Simulation summary

Q: What does ωB97X-D3(BJ) give for gaseous RhCp(vtms)(CO)⁻ (doublet, anion of: carbonyl(cyclopentadienyl)(vinyltrimethylsilane)rhodium)?
A: The Hirshfeld charge on the Rh atom is 0.28 e, the Hirshfeld charge on the cyclopentadienyl ligand is -0.52 e, the Hirshfeld charge on the vinyltrimethylsilane ligand is -0.43 e, the Hirshfeld charge on the carbonyl ligand is -0.33 e, the Hirshfeld spin population on the Rh atom is 0.50 and the Hirshfeld spin population on the cyclopentadienyl ligand is 0.15.